Computed values

formula & space group & system & functional & remark & magnetization M [μ_B/atom] \\
\hline
NbCr$_2$ZrP$_4$ & Pm, #6 & at 6 GPa & DFT (PBEsol) & - & 0.5 \\
Fe$_2$OF$_3$ & Cmcm, #63 & +1% biaxial strain in the (001) plane & SCAN & not the ground state & 1.5 \\
Ba2FeTaO6 & P4/mmm & spins ferromagnetic & r2SCAN meta-GGA & - & 0.5 \\
Mn$_2$PF & R$\bar{3}$m, #166 & on the lattice of Ni2PF & DFT (PBEsol) & - & 1.3 \\
GdLaAg$_4$Sn$_4$ & P4mm, #99 & - & DFT (PBEsol) & - & 0.7 \\
ordered Hf$_{0.5}$Ti$_{0.5}$VO$_4$ & Cm, #8 & - & r2SCAN meta-GGA & - & 0.2 \\
InCo$_2$Sb & P$\bar{6}$m2, #187 & - & r2SCAN meta-GGA & - & 0.6 \\
cubic spinel CuRh$_2$O$_4$ & - & - & DFT (PBE) & - & 0.1 \\
FePdNi$_6$ & P4/mmm, #123 & - & r2SCAN meta-GGA & - & 0.9 \\
MnNbO$_2$S$_2$ & Pm, #6 & at 8 GPa & DFT (PBEsol) & - & 0.5 \\
MoSn2Se6 & C2/m & - & rev-vdW-DF2 & - & 0.1 \\
TiTa$_2$NbCo$_8$ & R3m, #160 & - & RPBE & - & 0.1 \\
FeCo2Pt & Pmm2 & - & DFT (PBE) & - & 1.6 \\
LiNiPO4 & R-3 & - & DFT (PBEsol) & - & 0.0 \\
RuMoWTiO$_8$ & Pm, #6 & - & AM05 & - & 0.0 \\
Zr$_6$Fe$_7$Al$_{16}$ & Fm$\bar{3}$m, #225 & - & DFT (PBE) & - & 0.1 \\
CoAg$_2$Al & P3m1, #156 & at 5 GPa & DFT (PBE) & doubtful & 0.2 \\
Cr2WMoN4 & Pmm2 & +0.75% biaxial strain in the (001) plane & r2SCAN meta-GGA & - & 0.5 \\
CuPdNiSn & F-43m & on the lattice of CuPdNiGa & DFT (PBEsol) & - & 0.0 \\
CoZnSiO$_4$ & Imma, #74 & +2% biaxial strain in the (100) plane & DFT-LDA & - & 0.0 \\
MgCr2O4 & I41/amd & - & DFT (PBEsol) & - & 0.0 \\
manganese metasilicate (MnSiO$_3$) & R$\bar{3}$, #148 & on the lattice of MnGeO3 & MS2 & - & 0.0 \\
CoAg2Al5 & P-3m1 & - & DFT (PBE) & - & 0.1 \\
V$_3$Mn$_3$Sn$_2$ & P$\bar{6}$m2, #187 & - & revPBE & - & 0.5 \\